| Formula | System | Method | Remark | Result |
|---|---|---|---|---|
| amorphous InGaZnO4 generated with a cooling rate of 270 K/ps | H on metal at interstitial H (charge -1) | LAK on r2SCAN geometries | such values missed their lab check, which had only other elements; a learned potential made the glass; some sites aren't minima in HSE06; some sites include a lasting rearrangement of the glass; most sites probably have a lower form | size of the quadrupole coupling C_Q of ²H (mean over the 3 sites where it's bonded to 2 Zn) 0.053 MHz |
| reaction Al(C2H5)(MeCp)* → Al(C2H5)* + (MeCp)* on Al/Sc-terminated Al3Sc(111) | - | rev-vdW-DF2 | this method puts whole depositions too far uphill | ΔE_rxn (species adsorbed separately) -0.83 eV |
| amorphous SiO2 | reaction Si-O + H2S → Si-SH + H-O of one molecule with one Si-O bond, at one 1.62 Å bond picked as typical, with the attacked Si bonded to 4 O, and the leaving O to 2 Si at an angle of 142° to the bond | r2SCAN+rVV10 | barely checked against measurements; a learned potential made the glass; probably about 0.2 eV too low, to judge by coupled cluster on molecules | relative TS energy ΔETS (w.r.t. the gas-phase reactant and guest-free glass) 2.02 eV; reaction barrier measured from the molecule's most stable state beside the bond 2.36 eV |
| SrTiO3 in the perovskite structure with 2 La and 2 Al substituting for Sr and Ti, respectively, per 8 f.u. | one quasi-random cell, stress-free, space group Amm2, pseudocubic axes a ≤ b ≤ c | r2SCAN+rVV10 | not checked against measurements | lattice parameter a 3.862 Å; unit-cell dimension b 3.870 Å; length of lattice vector c 3.870 Å; unit-cell volume per formula unit (V/Z) 57.85 Å^3; mean angle subtended at a shared anion by adjacent octahedral cations 170.3 degrees; maximum angular distortion of the unit cell from 90° 0.1 degrees |
| gas-phase reaction Y(hfac)3 → Y(hfac)2 + hfac | hfac: hexafluoroacetylacetonato | a collision-limit estimate on ωB97M-V//PBE0-D3(BJ) | not checked against measurements | upper-limit estimate of log10(k∞ / s⁻¹) at T = 200 °C -33.3; upper-limit estimate of log10(k∞ / s⁻¹) at T = 300 °C -23.7; upper-limit estimate of log10(k∞ / s⁻¹) at T = 400 °C -17.0 |
| capacitor at V = 0 (film: wurtzite Al0.67Sc0.33N (0001), both electrodes: TiC (111) with Ti termination) | monodomain film with 8 cation planes and abrupt contacts, minority cation ordered in zigzag chains, mismatch taken up by straining the rocksalt TiC, contact at the tail end of P | r2SCAN+rVV10 | not checked against measurements; the electrode is strained by up to 7.1% | interplanar distance from the film's interfacial cation layer to the nearest electrode plane 2.54 Å; Δz_buckling (first electrode layer) 0.05 Å; Q_Bader/A of the electrode's nearer half 4.55 e/nm²; mean Bader charge on the outermost nitrogen atoms of the film -2.13 e; maximum N–cation rumpling at the film's termination (positive for N outward) 0.58 Å |
| freestanding anatase (I41/amd) TiO2 (100) slab with 8 cation layers | bare slab, in-plane cell relaxed, areas from the unrelaxed cell | r2SCAN on r2SCAN+rVV10 geometries | not checked against measurements; these methods wrongly put other TiO2 phases below rutile | E − E_bulk(rutile, P42/mnm) 175.5 meV per cation; ΔE_bulk of the parent crystal vs. rutile (P42/mnm) -42.5 meV per cation |
| 8-formula-unit anatase TiO2 cell containing 2 Ba_Ti and 2 oxygen vacancies (V_O) | most stable ordering identified (P-1), optimized at zero stress, undistorted anatase axes labeled so that a ≤ b, single-domain state at 0 K and fixed strain | GGA-PBEsol | the same calculation in r2SCAN+rVV10 missed its lab check; the anatase cell is probably only metastable | differential permittivity along a averaged over fields from −1 to +1 MV/cm 18.7; induced dipole moment per unit volume along a at 1 MV/cm 1.57 μC/cm2; energy stored per unit volume at 1 MV/cm in the a direction 0.79 J/cm³ |
| Ge in place of one Si atom 0.3 Å below the Ni/Si-terminated NiSi(111) surface | axes b < a < c | r2SCAN+rVV10 on rescaled rev-vdW-DF2 geometries | the same calculation in rev-vdW-DF2 missed its lab check on pure metals | Ge_Si defect formation energy with chemical potentials from solid Ge and solid Si -0.04 eV; segregation energy E_seg with respect to the same type of site at a depth of 4.9 Å (negative if this site is favoured) -0.51 eV |
| shorted metal-ferroelectric-metal structure of Pca2_1 Hf0.5Zr0.5O2(001) with W(110) as top and bottom electrodes | 8 cation planes thick, ordered alloy, bcc W strained to fit the film, abrupt single-domain model, polarization counted from cubic fluorite, with 1 O added for each outermost cation at its top interface, polarized away from the top interface | PBEsol on r2SCAN+rVV10 geometries | the same calculation in HSE06 missed its lab check | Schottky barrier for electrons ΦBn (P away from the contact) 1.81 eV; electron injection barrier at the electrode to which the polarization points 1.63 eV; hole Schottky barrier height with polarization pointing away from the interface 2.24 eV; p-type Schottky barrier with polarisation pointing towards the interface 2.42 eV |
| SiO2 on the polar faces of 4H-SiC (model 2) | mean line of the regular Si atoms inside the 4H-SiC in a stack | r2SCAN ΔSCF on HSE06 geometries | one small model of the interface | Si 2p CEBE (zero at EV of 4H-SiC, scale calibrated to one measured line) 99.58 eV |
| monoclinic As2Se3 | copper dopant on an arsenic site (Cu(As)), 4e Wyckoff site, 3 Se neighbours, mean distance 2.43 Å | HSE | this method missed its lab check on levels | emission FWHM at room temperature for electron capture in charge state -1 0.28 eV |
| [NbOF4(H2O)]⁻ in aqueous solution | geometry: distorted octahedral, multiplicity: 1 | B3LYP-D4/C-PCM with no outer waters | - | bond length d(Nb-F) 1.952 Å; Nb–O_oxo distance 1.733 Å; r(Nb–O_water) 2.464 Å |
| Ga atom inserted into amorphous Al2O3 | q = +1 e, Fermi level in mid-gap, arithmetic mean over the global-minimum sites of the cells | r2SCAN+rVV10 on r2SCAN geometries | not checked against measurements; a learned potential made the glass | solution energy with respect to elemental bulk Ga 0.56 eV; solution energy referenced to the isolated Ga atom -2.47 eV |
| amorphous In-Ga-Zn oxide (In:Ga:Zn = 4:2:3) | O atom (bonded to 1 In and 2 Zn; to 1 In, 1 Ga and 2 Zn without the defect; 3.91 Å from the defect) at interstitial H (charge -1; as H on metal; nearest metals Zn at 1.7 Å, In at 2.0 Å, Zn at 2.4 Å, Ga at 3.2 Å and In at 3.2 Å) | HSE06 on r2SCAN geometries | such values missed their lab check; a learned potential made the glass; usually not the lowest form at this charge | ¹⁷O quadrupole coupling C_Q (eQV_zz/h) 4.62 MHz |
| F-terminated bixbyite In2O3(111) (3.4 F nm⁻²) | reaction In* + F* + Sn(acac)2(g) → In(acac)* + SnF(acac)(g) at a top In atom (originally bonded to 3 O and 3 F), lateral cell area of 1.78 nm² | HSE06-D3(BJ)//r2SCAN+rVV10 | not checked against measurements; a state may be metastable | energy change on ligand uptake -0.65 eV |